Calculated properties

With r2SCAN, we obtain for InWN3 in R3c (on the lattice of YWN3) a mean distance to the nearest neighbour of 1.943 Å and a mean distance from the In site to its 6 nearest neighbours of 2.323 Å. With PBEsol, we obtain for B2PAs in I-42d, tetragonal (+0.8% biaxial strain in the (100) plane) a volume of 13 Å³/atom. Calculations on BaCaRh2Ge2 in P4mm with HSE06 yield a theoretical band gap of 0.0 eV. With PBEsol, we obtain for HfMg2Ge3O10 in Cm, monoclinic a static permittivity of 12. Calculations on NiMn2Cr in P4/mmm, tetragonal with MEAM (force field) yield an elastic constant C11 of 153.2 GPa, an elastic constant C12 of 167.5 GPa, an elastic constant C13 of 142.9 GPa, an elastic constant C33 of 177.5 GPa and an elastic constant C44 of 88.28 GPa. With PET-MAD-S 1.6 (machine-learned potential), we obtain for GaCu2BTe4 in I-4, tetragonal an elastic constant C44 of 41.70 GPa, a highest zone-centre vibration of the computed cell of 464.8 cm⁻¹, a Poisson's ratio (Hill average) of 0.273, a longitudinal speed of sound in a polycrystal of 4.062 km/s, a transverse speed of sound in a polycrystal of 2.270 km/s and an elastic Debye temperature of 259.0 K. Calculations on Cr2MnMo6W3 in Imm2, orthorhombic with HSE06 yield an energy of formation of 0.4 eV/atom. With PBEsol, we obtain for CdRh2Ba in R-3m, rhombohedral an elastic constant C33 of 95.86 GPa, an elastic constant C44 of 9.85 GPa and a Poisson's ratio (Hill average) of 0.331. With r2SCAN, we obtain for Pd3Cu2In in P-6m2 an energy of formation of 0.1 eV/atom. With r²SCAN+rVV10, we obtain for ordered Sn0.125Ge0.125Si0.75 in Cm, monoclinic an energy of mixing from SnSi3 and GeSi3 in the C2/m structure of -0.341 meV/atom. Calculations on CdRh2In in Fm-3m with r2SCAN yield a density of states within about 0.4 eV of the Fermi level of 0.365 states/eV per atom and a highest zone-centre vibration of the computed cell of 188.9 cm⁻¹. Calculations on SnNiNb in F-43m, cubic (at 3 GPa) with MACE-MPA-0 (machine-learned potential) (remark: without LO-TO splitting) yield a top optical phonon of 239 cm-1. With HSE06, we obtain for TiHf2SiC4 in P3m1, trigonal a theoretical band gap of 1.6 eV. Calculations on ZnCd6Se7 in R3m, rhombohedral with Stillinger-Weber (force field) yield a volume of 27 Å³/atom. With PBEsol, we obtain for Al6InSb3As4 in C2/m, monoclinic a density of states within about 0.4 eV of the Fermi level of 0.365 states/eV per atom. Calculations on CoSrO6I in P312, trigonal with LDA+U (remark: without LO-TO splitting) yield a top optical phonon of 710 cm-1.